First-principles data

| Formula | Symmetry | Case | Functional | Distance between the C-C neighbours that the load stretches most (at 12.5% tensile strain) [Å] | Distance between the C-C neighbours that the load stretches most (at 13.8% tensile strain) [Å] | Distance between the C-C neighbours that the load stretches most (at 14.4% tensile strain) [Å] | Distance between the C-C neighbours that the load stretches most (at 15% tensile strain) [Å] |
|---|---|---|---|---|---|---|---|
| carbon (C) | No. 227 | stretched along [221], otherwise unconstrained | DFT-r2SCAN | 1.764 | 1.803 | 1.821 | 1.850 |